r2SCAN predicts that GaP (F-43m) with Sn on 1.56% of the Ga sites (3.9×10²⁰ cm⁻³) (periodic array of neutral dopants, at the undoped r2SCAN lattice, no spin-orbit coupling) (remark: the same calculation in HSE06 missed its lab check; the sampled k-points may miss some valleys) has a Fermi energy E_F above the valence-band maximum (VBM) of 1.958 eV, an optical effective mass of electrons m*_opt of 0.410 m_e and a plasma energy E_p without background dielectric screening of 1.14 eV.